First-principles data

crystal	space group	system	theory	result
PbAg3Ba	I4mm, tetragonal	-	r2SCAN	DOS within ~0.2 eV of E_F 0.458 states/eV per atom
ScAgCuIn	F-43m	-2% biaxial strain in the (001) plane	r²SCAN+SOC	DOS within ~0.2 eV of E_F 0.357 states/eV per atom; mean magnitude of the group velocity on the Fermi surface 6.126 10⁵ m/s; total energy per atom referenced to zero strain 3.346 meV/atom; average in-plane stress (σ_xx + σ_yy)/2 (tensile > 0) -1.430 GPa
VTi2C	P63/mmc, hexagonal	-	r²SCAN+D3(BJ)	DOS within ~0.2 eV of E_F 0.991 states/eV per atom
Bi3Ba2	Immm, orthorhombic	-	r2SCAN	DOS within ~0.2 eV of E_F 0.430 states/eV per atom
W3V	Immm, orthorhombic	-	PBEsol	DOS within ~0.2 eV of E_F 0.419 states/eV per atom; mean magnitude of the group velocity on the Fermi surface 7.052 10⁵ m/s; Hill shear modulus 130.8 GPa; polycrystalline Young's modulus (Hill) 341.7 GPa; Drude plasma energy ħω_p averaged over directions 6.787 eV; bulk resistivity × MFP, directional mean 9.327 10⁻¹⁶ Ω m²
Ba2PdAgC	P4/mmm	-	PBEsol	DOS within ~0.2 eV of E_F 0.511 states/eV per atom; Hill shear modulus 24.37 GPa; polycrystalline Young's modulus (Hill) 63.46 GPa; elastic modulus C11 91.25 GPa; elastic modulus C12 20.26 GPa; elastic modulus C13 19.22 GPa
MoHf2Sb	P4/mmm, tetragonal	-	HSE06	DOS within ~0.2 eV of E_F 0.589 states/eV per atom; mean magnitude of the group velocity on the Fermi surface 4.596 10⁵ m/s
CrTiAg2S4	P2/m, monoclinic	-	PBEsol	DOS within ~0.2 eV of E_F 0.279 states/eV per atom; spin polarisation of the electronic states near the Fermi level -48.24 %; Hill shear modulus 26.08 GPa; polycrystalline Young's modulus (Hill) 70.08 GPa; largest single-site spin moment (m_max) 2.199 μB; Poisson's ratio (Hill) 0.344
LaAg2As2	P-3m1, trigonal	cell parameters taken from Mg2LaAs2	PBEsol	DOS within ~0.2 eV of E_F 0.605 states/eV per atom; Drude plasma energy ħω_p averaged over directions 4.002 eV; basal-plane Drude plasma energy ħω_p 4.054 eV; c-axis Drude plasma frequency 3.896 eV; bulk resistivity × MFP, directional mean 15.83 10⁻¹⁶ Ω m²; ρ_0λ within the basal plane 15.90 10⁻¹⁶ Ω m²
tantalum tetrafluoride (TaF4)	I4/mmm, tetragonal	-	rVV10	DOS within ~0.2 eV of E_F 0.594 states/eV per atom
NiLaSb2	P4/nmm, tetragonal	-	HSE06	DOS within ~0.2 eV of E_F 0.409 states/eV per atom
Pt3Cd	Cmmm	-	r²SCAN+SOC	DOS within ~0.2 eV of E_F 0.704 states/eV per atom; mean magnitude of the group velocity on the Fermi surface 4.632 10⁵ m/s